Computed values

SnSiO4 (space group Cmmm) (+3.6% shear strain between [100] and [001]) was studied in HSE06@PBE, where its calculated bandgap equals 3.65 eV. TiNbN2 (space group C2/m) (ε_biax = -3% in the (001) plane, all other strains zero) was studied in MACE-MPA-0 (machine-learned potential), where its elastic strain energy equals 40.79 meV per atom and its half-trace of the in-plane stress tensor (compression negative) equals -22.91 GPa.